Calculated properties

boron-doped germanium (Fd-3m) with a substitutional dopant concentration of 6.8×10²⁰ cm⁻³ (1.56 at.%), regularly spaced neutral dopants, constrained to the pristine r2SCAN cell, no SO coupling, CBM assigned to the L point by LAK on r2SCAN geometries (remark: not checked against measurements) → number of free holes per dopant 1
Al(Me-amd)I2 adsorbed on Al/Ir-terminated IrAl(110), Me-amd: N,N'-dimethylacetamidinate by rev-vdW-DF2 (remark: this method missed its lab check; an adsorbate has partly split; some starts fell apart, so it may be short-lived) → adsorption energy (negative if bound) -2.59 eV, formation energy (against Al(s), CH4(g), NH3(g), HI(g) and H2(g)) -1.40 eV
P21/c monoclinic phase of ZrO2 with Y dopants on 6.25% of cation sites and Nb co-dopants on 6.25%, coherent with the (001) plane of the polar phase at +2% biaxial strain, in its own most stable orientation, one SQS supercell (Zr28Y2Nb2O64) by r2SCAN+rVV10 → effective coordination number of O 3.4, mean bond length of O 2.139 Å
a stack of α-In2Se3-type In2S3 (fourfold side up), α-In2Se3-type In2S3 (fourfold side up) and α-In2Se3-type In2S3 (fourfold side down) (bottom to top) in AcBbA BaCcB CaAbC stacking, sites lettered from the bottom, anions in capitals by DFT-LDA (remark: not checked against measurements) → lattice constant (fixed at the lone layer's) 3.824 Å
trimethylsilylated α-cristobalite SiO2(101) (2.4 OSiMe3/nm², 2.4 OH/nm²), C atom (in C3H6O; bonded to O and 2 C, and to C of the surface) of reacted acetone (turned into C4H9O (with CH3 from the slab, on Si)), surface concentration Γ = 0.61 nm⁻² by r2SCAN ΔSCF on r2SCAN+rVV10 geometries (remark: not checked against measurements; one of several forms of this termination; other products may be lower) → core-level C 1s binding-energy shift (relative to C bonded to O and 2 C in gaseous acetone) -2.49 eV, initial-state part of the C 1s shift (relative to C bonded to O and 2 C in gaseous acetone) -0.99 eV, final-state (screening) part of the C 1s shift (relative to C bonded to O and 2 C in gaseous acetone) -1.50 eV
monoclinic hafnium(IV) oxide (P21/c, no. 14), Hf-site C, under the most favourable growth conditions for the dopant, Δμ_C = -1.89 eV and Δμ_Hf = -9.21 eV relative to the elemental phases by r2SCAN with HSE06 band edges + a polaron self-interaction correction (remark: not checked against measurements) → formation energy with Fermi level at valence band top (charge +1) 1.19 eV
clean W(110) surface, reaction MoCl5 → MoCl4* + Cl* at a full inhibitor layer of pyrrole (bound by pyrrole → C4H4N* + ½ H2; 4.7 per nm²), 1.48 nm² supercell by optB88-vdW//r2SCAN+rVV10 (remark: not checked against measurements; from a constrained structure, not a true saddle; the adsorbed precursor is ionized, so this holds only at about one per cell; the top may be a constrained point on the way into the layer) → activation barrier (from the adsorbed state) 1.63 eV
a-SiBCN containing 8 at.% H (Si28B24N54C8H10 cell), reaction B-C + HF → B-F + H-C of one molecule with one B-C bond, attack on B (linked to 2 N, 1 C) with C leaving (linked to 1 B, 3 Si, at 102°/110°/132° to the breaking bond), for one representative linkage of 1.61 Å by rev-vdW-DF2 on r2SCAN+rVV10 geometries (remark: not checked against measurements; the glass is a bond-switching model; this glass's gap and easiest reactions may be those of defects) → energy of the molecule beside the bond before it reacts (relative to the free gas and the empty glass) -0.67 eV
TiSi2 (Cmcm), free-standing 0.46 nm thick (110) film, 8 atomic layers, both faces Si-terminated and cut 0.40 Å above the next Si layer, 300 K, current along [001] by PBEsol on rescaled r2SCAN geometries (remark: not checked against measurements) → ballistic conductance per width (Fermi level shifted by -0.2 eV) 1.97 G₀/nm, ballistic conductance per width (Fermi level shifted by -0.1 eV) 3.17 G₀/nm, ballistic conductance per width (Fermi level shifted by +0.1 eV) 4.89 G₀/nm, ballistic conductance per width (Fermi level shifted by +0.2 eV) 4.17 G₀/nm
diiridium phosphide (Fm-3m, no. 225), single-crystalline, (001) top surface, I ∥ [110], specularity parameter p = 0 at all surfaces by r2SCAN + a Boltzmann size-effect model (remark: not checked against measurements; its bulk resistivity comes from a calculation that missed its lab check; the lattice has imaginary phonons at 295 K in one or more functionals) → square-wire resistivity at 295 K (5 nm wide) 23.5 μΩ cm, square-wire resistivity at 295 K (10 nm wide) 13.6 μΩ cm, square-wire resistivity at 295 K (20 nm wide) 8.55 μΩ cm
B-doped SiGe (F-43m, 7.3×10²⁰ cm⁻³, 3.12% of Ge sites substituted), ordered alloy, neutral dopants in a periodic supercell, undoped r2SCAN lattice parameters, without SOC by TASK on r2SCAN geometries (remark: not checked against measurements) → Fermi level below the valence band edge 0.322 eV, Fermi level below the conduction band edge 1.401 eV
the gas-phase abstraction Rh(C2H4)2(acac) + H → Rh(CH3C(O)CHC(CH2)O)(C2H4)2 + H2, acac: acetylacetonate by ωB97M-V//ωB97X-D3(BJ) (remark: this method missed its lab check on activation energies) → activation enthalpy at 298 K (from separated reactants, doublet path) 29.6 kJ/mol
interstitial O atom in the vicinity of the a-Al2O3/a-InGa3Zn2O8 interface, 0.9 Å into the amorphous InGa3Zn2O8 from interface 2, bonded to 1 Al + 1 In + 1 O at charge +2, bonded to 1 Ga + 1 In + 1 Zn at charge -2 by HISS (remark: one site in one model; not converged with the cell's size; the same calculation in HSE06 missed its lab check) → effective correlation energy U (charge +1) -0.55 eV
gas-phase dissociation AlMeI⁻ → AlMe + I⁻ by ωB97M-V//ωB97X-D3(BJ) (remark: not checked against measurements) → dissociation energy at 0 K 0.92 eV
zinc-blende GaSb (F-43m), B on Sb's site by DD-RSH-CAM + a hydrogenic model with r2SCAN's band mass (remark: an unsure finite-size correction; spin-orbit coupling matters here, and is left out) → transition level above valence band (0/-1) 0.02 eV, transition level below conduction band (0/-1) 1.00 eV, transition level above valence band (-1/-2) 0.06 eV, transition level below conduction band (-1/-2) 0.95 eV
amorphous InGaZnO4 (cooled at 3 K/ps), O atom (bonded to 2 In and 1 Zn; 1.92 Å from the defect) at interstitial H (charge +1; as a hydroxyl; nearest metals Zn at 2.3 Å, In at 2.7 Å, In at 2.7 Å, In at 2.8 Å and Zn at 3.0 Å) by LAK on r2SCAN geometries (remark: such values missed their lab check; a learned potential made the glass) → quadrupole coupling C_Q of ¹⁷O 4.11 MHz